Computed values

r²SCAN+rVV10 run on Ra3SeS2 [P-3m1] finished: selenium 4p occupation number per atom = 5.5, occupied Se 4p band centre relative to the VBM = -0.52 eV, sulfur 3p occupation number per atom = 5.5, occupied S 3p band centre relative to the VBM = -0.76 eV
r²SCAN run on CaGeSi [R-3m] finished: germanium 4s occupation number per atom = 1.5, centre of gravity of the occupied Ge 4s states with respect to the Fermi energy = -8.65 eV, germanium 4p occupation number per atom = 3.1, centre of gravity of the occupied Ge 4p states with respect to the Fermi energy = -2.99 eV, silicon 3p occupation number per atom = 3.2, centre of gravity of the occupied Si 3p states with respect to the Fermi energy = -3.90 eV
r²SCAN run on Sc3RhIn2AlGe2 [Amm2] finished: scandium 3d occupation number per atom = 1.9, centre of gravity of the occupied Sc 3d states with respect to the Fermi energy = -2.24 eV, rhodium 4d occupation number per atom = 8.4, centre of gravity of the occupied Rh 4d states with respect to the Fermi energy = -3.06 eV, indium 5s occupation number per atom = 1.0, centre of gravity of the occupied In 5s states with respect to the Fermi energy = -6.87 eV
r²SCAN run on NiIrZnSn [F-43m] finished: tin 5s occupation number per atom = 1.4, centre of gravity of the occupied Sn 5s states with respect to the Fermi energy = -9.17 eV, tin 5p occupation number per atom = 3.1, centre of gravity of the occupied Sn 5p states with respect to the Fermi energy = -4.89 eV
r²SCAN+U run on LaMoO4 [Cmcm] finished: lanthanum 5d occupation number per atom = 1.1, occupied La 5d band centre relative to the VBM = -4.44 eV, lanthanum 4f occupation number per atom = 0.2, occupied La 4f band centre relative to the VBM = -3.14 eV, molybdenum 4d occupation number per atom = 3.5, occupied Mo 4d band centre relative to the VBM = -5.03 eV
r²SCAN run on ZrMnSn [P63/mmc] finished: tin 5p occupation number per atom = 3.3, centre of gravity of the occupied Sn 5p states with respect to the Fermi energy = -3.12 eV
r²SCAN+rVV10 run on Pd(O2)Cl2 [P-1] finished: palladium 4d occupation number per atom = 8.8, occupied Pd 4d band centre relative to the VBM = -1.92 eV, chlorine 3p occupation number per atom = 5.3, occupied Cl 3p band centre relative to the VBM = -3.29 eV, oxygen 2p occupation number per atom = 3.7, occupied O 2p band centre relative to the VBM = -5.25 eV
r²SCAN run on V4CoGaC2 [P-6m2] finished: gallium 4p occupation number per atom = 2.3, centre of gravity of the occupied Ga 4p states with respect to the Fermi energy = -3.63 eV, carbon 2p occupation number per atom = 3.3, centre of gravity of the occupied C 2p states with respect to the Fermi energy = -4.66 eV
r²SCAN+rVV10 run on BaCu2HfSe4 [I222] finished: barium 5p occupation number per atom = 6.0, occupied Ba 5p band centre relative to the VBM = -13.49 eV, copper 3d occupation number per atom = 9.8, occupied Cu 3d band centre relative to the VBM = -2.17 eV, hafnium 5d occupation number per atom = 2.7, selenium 4p occupation number per atom = 4.8
r²SCAN run on AgZn6Al2 [C2/m] finished: silver 4d occupation number per atom = 9.8, centre of gravity of the occupied Ag 4d states with respect to the Fermi energy = -6.03 eV, zinc 3d occupation number per atom = 10, centre of gravity of the occupied Zn 3d states with respect to the Fermi energy = -7.87 eV, aluminum 3p occupation number per atom = 3.1, centre of gravity of the occupied Al 3p states with respect to the Fermi energy = -3.51 eV
r²SCAN run on TaNbMoCr [F-43m] finished: tantalum 5d occupation number per atom = 3.9, centre of gravity of the occupied Ta 5d states with respect to the Fermi energy = -2.10 eV, niobium 4d occupation number per atom = 4.2, centre of gravity of the occupied Nb 4d states with respect to the Fermi energy = -2.14 eV, molybdenum 4d occupation number per atom = 5.4, centre of gravity of the occupied Mo 4d states with respect to the Fermi energy = -2.08 eV
r²SCAN run on Mg3IrAg2In3 [P-62m] finished: indium 5p occupation number per atom = 2.7, centre of gravity of the occupied In 5p states with respect to the Fermi energy = -3.22 eV